Computed values

Cd2ZnSb2P4 (P-42m) by PBE => mean density of states in a window of roughly ±0.4 eV centred on E_F 0.204 states/eV per atom, Voigt–Reuss–Hill shear modulus 10.91 GPa, aggregate Young's modulus Y (VRH) 30.58 GPa, frequency of the highest optical mode at Γ in the computed cell 269.6 cm^-1